Fe₅Pd₇ (space group #12) by DFT-r2SCAN → elastic modulus c11 291 GPa, elastic modulus c12 160 GPa, elastic modulus c13 109 GPa, elastic modulus c22 238 GPa, elastic modulus c23 119 GPa, elastic modulus c33 283 GPa
Li₂UMo₂O₁₀ (space group #2) by DFT-r2SCAN → elastic modulus c44 30.5 GPa, elastic modulus c55 13.8 GPa, elastic modulus c66 14.2 GPa, elastic modulus c14 -2.7 GPa, elastic modulus c15 -2.2 GPa, elastic modulus c16 9.9 GPa
CuCd₂(PO₄)₂ (space group #2) by DFT-r2SCAN → elastic modulus c24 -1.1 GPa, elastic modulus c25 9.9 GPa, elastic modulus c26 -10.3 GPa, elastic modulus c34 3.8 GPa, elastic modulus c35 16.7 GPa, elastic modulus c36 -7.8 GPa
CoAlW₂O₈ (space group #2) by r2SCAN+U → elastic modulus c45 10.3 GPa, elastic modulus c46 -0.7 GPa, elastic modulus c56 -4.5 GPa